When Li2BaSrAs2 (P-3m1) is calculated with SevenNet-l3i5 (machine-learned potential), the formation energy is -1.02 eV/atom.
When trigonal AuNiPdSn$_2$ (P3m1, trigonal) is calculated with rMS-RPBEl, the formation energy is -0.30 eV/atom.
We ran PBEsol on cubic Ba$_2$AlTaO$_6$ (barium aluminum tantalate) (Fm$\bar{3}$m, cubic) and found that its formation energy is -3.16 eV/atom.
When MgTl2Se4 (R-3m) is calculated with rVV10, the formation energy is -0.44 eV/atom.
When rhombohedral K$_7$O$_6$Ta (R3, rhombohedral) is calculated with r²SCAN, the formation energy is -1.79 eV/atom.
We ran PBEsol on cubic F$_6$FeW (Fm$\bar{3}$m, cubic) and found that its formation energy is -2.16 eV/atom.
We ran PET-OMat-S (machine-learned potential) on orthorhombic B$_2$Cr$_2$In (Cmmm, orthorhombic) and found that its formation energy is -0.15 eV/atom.
We ran optB88-vdW on tetragonal AgAs$_2$Ga$_3$Te$_2$ (P$\bar{4}$m2, tetragonal) and found that its formation energy is -0.26 eV/atom.
We ran LDA on Ga3Al4P7 (I-4m2) (remark: doubtful: it includes the strain energy of another functional's geometry) and found that its formation energy is -0.52 eV/atom.
We ran LDA on Ga3Al2Sb5 (C2) and found that its formation energy is -0.17 eV/atom.
When rhombohedral CuInOS (R$\bar{3}$m, rhombohedral) is calculated with PBEsol, the formation energy is -0.80 eV/atom.
When tetragonal TaSb$_2$ (tantalum diantimonide) (P4/nmm, tetragonal) is calculated with PET-OMAD-S (machine-learned potential), the formation energy is 0.09 eV/atom.
We ran r²SCAN+D3(BJ) on monoclinic Se$_8$Sn$_3$V (P2/m, monoclinic) and found that its formation energy is -0.49 eV/atom.
When tetragonal AlN$_2$Sc (P4/nmm, tetragonal) is calculated with SOGGA11, the formation energy is -1.46 eV/atom.
We ran PET-MAD-S 1.6+D3(BJ) (machine-learned potential) on CsCaH2F (P4/mmm) and found that its formation energy is -1.62 eV/atom.
When triclinic Ag$_2$AlInS$_3$Se (P1, triclinic) is calculated with r²SCAN, the formation energy is -0.73 eV/atom.
When tetragonal B$_2$CoIrSr (I$\bar{4}$m2, tetragonal) is calculated with PBEsol, the formation energy is -0.45 eV/atom.
When trigonal AsBaO$_6$Sb (P312, trigonal) is calculated with TPSS, the formation energy is -1.88 eV/atom.
When CsNaCd2Sb2 (P-3m1) is calculated with SevenNet-l3i5 (machine-learned potential), the formation energy is -0.39 eV/atom.
When tetragonal CaGeIr$_2$Si (I4mm, tetragonal) is calculated with PBEsol, the formation energy is -0.82 eV/atom.
When YAuAgAl (F-43m) is calculated with PBEsol, the formation energy is -0.57 eV/atom.
When tetragonal BaIn$_3$Mg (I4mm, tetragonal) is calculated with r²SCAN+rVV10, the formation energy is -0.46 eV/atom.
We ran PBEsol on CuTlSe2 (I-42d) and found that its formation energy is -0.20 eV/atom. When CuTlSe2 (I-42d) is measured, the formation enthalpy is -97.2 kJ/mol (298 K, EMF).
When HfTiCSb (P63mc) is calculated with r²SCAN+rVV10, the formation energy is -0.84 eV/atom.